First-principles data

[LDA+SOC] cubic BaSr₃O₄ (space group Pm3̄m), +2% biaxial strain in the (001) plane: E_strained − E_unstrained = 8.388 meV/atom, average in-plane stress (tensile positive) = 3.690 GPa
[vdW-DF2] trigonal NaK₂I₃ (space group P3̄m1): bulk modulus K = 14 GPa